Computed values

Q: What does PET-OMAD-S (machine-learned potential) give for In3Al2N2P3 (R3m) (uniaxial strain ε = -1.2% along [1-100])?
A: The strain energy is 0.870 meV atom⁻¹ and the uniaxial stress (tension positive) is -1.226 GPa.

Task: estimate the PET-OMAD-S (machine-learned potential) result for B3PAsSb (Cm).
Answer: B0 135 GPa